{"formula": "Cd2OSe", "sg": "I-42d", "case": "holes", "xc": "r2SCAN + SOC", "remark": "The undoped crystal's own electrons and holes change the coefficient by 10 μV/K or more up to 10¹⁸ per cm³ at 300 K, up to 10¹⁹ at 600 K and up to 10²⁰ at 900 K, and the second set's often at heavier doping and lower temperature too. Those values, of which some even have their sign reversed, hang on the gap, and on giving electrons and holes the same relaxation time. r2SCAN usually makes a gap too narrow. HSE06 gives these bands a gap of 0.81 eV", "thermoelectric power (TEP) at 600 K with doping of 1e+18 per cubic centimetre [μV K⁻¹]": -176, "thermoelectric power (TEP) at 600 K with doping of 1e+19 per cubic centimetre [μV K⁻¹]": 257, "thermoelectric power (TEP) at 600 K with doping of 1e+20 per cubic centimetre [μV K⁻¹]": 286, "thermoelectric power (TEP) at 600 K with doping of 1e+21 per cubic centimetre [μV K⁻¹]": 136}
{"formula": "LaPdF6", "sg": "P-1", "xc": "r2SCAN and HSE06", "static dielectric constant": 10.2}